DFT results

r2SCAN run on amorphous InGaZnO4 (cooled at 3 K/ps), O atom (bonded to 2 In and 1 Ga; to 2 In and 2 Ga without the defect; 3.84 Å from the defect) at interstitial H (charge -1; as a hydroxyl; nearest metals Ga at 2.4 Å, Ga at 2.4 Å, Zn at 2.5 Å, In at 3.1 Å and In at 3.2 Å) (remark: not checked against measurements; a learned potential made the glass; metals trap two of the electrons, and in HSE06 such forms are almost never as stable as charge +1; includes a lasting rearrangement of the glass; without the cell's charged background, about 0.2 eV higher per unit of positive charge; with the core hole its sign may differ) finished: initial-state chemical shift of the O 1s binding energy from its mean in the defect-free film = -0.31 eV, ΔEB(O 1s, initial state) with respect to the same site in the defect-free cell = -0.04 eV